- LiYSeTe (P3m1): r2SCAN lattice thermal conductivity (κxx + κyy + κzz)/3 at room temperature 7.120 W m⁻¹ K⁻¹, 300 K lattice thermal conductivity (LTC) transverse to the c axis 8.948 W m⁻¹ K⁻¹, lattice thermal conductivity κL along c at room temperature 3.464 W m⁻¹ K⁻¹, direction-averaged lattice contribution to the thermal conductivity at room temperature with every element isotopically pure 7.271 W m⁻¹ K⁻¹
- SrLa2O4 (Fd-3m): PET-MAD-S 1.6+D3(BJ) (machine-learned potential) lattice thermal conductivity (κxx + κyy + κzz)/3 at room temperature 7.216 W m⁻¹ K⁻¹, direction-averaged lattice contribution to the thermal conductivity at room temperature with every element isotopically pure 7.223 W m⁻¹ K⁻¹
- GaAlP₂ (P4̄m2), +0.5% biaxial strain parallel to (001): PET-OMAD-S (machine-learned potential) lattice thermal conductivity (κxx + κyy + κzz)/3 at room temperature 42.34 W m⁻¹ K⁻¹, 300 K lattice thermal conductivity (LTC) transverse to the c axis 45.08 W m⁻¹ K⁻¹, lattice thermal conductivity κL along c at room temperature 36.84 W m⁻¹ K⁻¹, direction-averaged lattice contribution to the thermal conductivity at room temperature with every element isotopically pure 43.25 W m⁻¹ K⁻¹
- SrCu₂O₂ (I4₁/amd): r2SCAN lattice thermal conductivity (κxx + κyy + κzz)/3 at room temperature 2.877 W m⁻¹ K⁻¹, 300 K lattice thermal conductivity (LTC) transverse to the c axis 2.710 W m⁻¹ K⁻¹, lattice thermal conductivity κL along c at room temperature 3.212 W m⁻¹ K⁻¹, direction-averaged lattice contribution to the thermal conductivity at room temperature with every element isotopically pure 2.893 W m⁻¹ K⁻¹
- Sr₂BN₂Cl (R3̄m): r2SCAN (remark: doubtful: two programs disagree under PBEsol) lattice thermal conductivity (κxx + κyy + κzz)/3 at room temperature 5.482 W m⁻¹ K⁻¹, 300 K lattice thermal conductivity (LTC) transverse to the c axis 6.590 W m⁻¹ K⁻¹, lattice thermal conductivity κL along c at room temperature 3.267 W m⁻¹ K⁻¹, direction-averaged lattice contribution to the thermal conductivity at room temperature with every element isotopically pure 5.579 W m⁻¹ K⁻¹
- KZnP (P6₃/mmc): r2SCAN (remark: doubtful: two programs disagree under PBEsol) lattice thermal conductivity (κxx + κyy + κzz)/3 at room temperature 7.151 W m⁻¹ K⁻¹, 300 K lattice thermal conductivity (LTC) transverse to the c axis 9.347 W m⁻¹ K⁻¹, direction-averaged lattice contribution to the thermal conductivity at room temperature with every element isotopically pure 7.542 W m⁻¹ K⁻¹
- BeCd3S4 (P-43m): PET-OMat-S (machine-learned potential) lattice thermal conductivity (κxx + κyy + κzz)/3 at room temperature 6.948 W m⁻¹ K⁻¹, direction-averaged lattice contribution to the thermal conductivity at room temperature with every element isotopically pure 7.177 W m⁻¹ K⁻¹
- AgZn₂GaTe₄ (I4̄2m): r2SCAN (remark: doubtful) lattice thermal conductivity (κxx + κyy + κzz)/3 at room temperature 4.888 W m⁻¹ K⁻¹, lattice thermal conductivity κL along c at room temperature 4.769 W m⁻¹ K⁻¹
- Hg2AgInSe4 (I-42m): r2SCAN (remark: doubtful) lattice thermal conductivity (κxx + κyy + κzz)/3 at room temperature 0.545 W m⁻¹ K⁻¹, 300 K lattice thermal conductivity (LTC) transverse to the c axis 0.577 W m⁻¹ K⁻¹, lattice thermal conductivity κL along c at room temperature 0.480 W m⁻¹ K⁻¹, direction-averaged lattice contribution to the thermal conductivity at room temperature with every element isotopically pure 0.546 W m⁻¹ K⁻¹
- Al₂SbAs (P4̄m2), (2+2) SL: PBEsol lattice thermal conductivity (κxx + κyy + κzz)/3 at room temperature 25.99 W m⁻¹ K⁻¹, 300 K lattice thermal conductivity (LTC) transverse to the c axis 29.00 W m⁻¹ K⁻¹, lattice thermal conductivity κL along c at room temperature 19.96 W m⁻¹ K⁻¹, direction-averaged lattice contribution to the thermal conductivity at room temperature with every element isotopically pure 26.27 W m⁻¹ K⁻¹
- AlBP2 (P3m1): PET-OMAD-S (machine-learned potential) lattice thermal conductivity (κxx + κyy + κzz)/3 at room temperature 58.38 W m⁻¹ K⁻¹, 300 K lattice thermal conductivity (LTC) transverse to the c axis 61.33 W m⁻¹ K⁻¹, lattice thermal conductivity κL along c at room temperature 52.49 W m⁻¹ K⁻¹, direction-averaged lattice contribution to the thermal conductivity at room temperature with every element isotopically pure 59.28 W m⁻¹ K⁻¹
- Cd₄SSe₃ (R3m): PET-MAD-S 1.6 (machine-learned potential) lattice thermal conductivity (κxx + κyy + κzz)/3 at room temperature 6.415 W m⁻¹ K⁻¹, 300 K lattice thermal conductivity (LTC) transverse to the c axis 6.743 W m⁻¹ K⁻¹, direction-averaged lattice contribution to the thermal conductivity at room temperature with every element isotopically pure 6.562 W m⁻¹ K⁻¹